Q: What does HSE06 give for HfSnAs2 (P-6m2)?
A: The computed electronic band gap Eg with SOC included is 0.00 eV.

Q: What does r2SCAN give for Ag5Au2Sn (Pbam, #55)?
A: The computed electronic band gap Eg with SOC included is 0.00 eV.

Task: estimate the r2SCAN result for Pt9In2Al (P4/mmm, #123).
Answer: computed electronic band gap Eg with SOC included 0.00 eV

Q: What does r2SCAN+rVV10 give for Sc3ZrSb4 (Cmmm)?
A: The computed electronic band gap Eg with SOC included is 0.00 eV.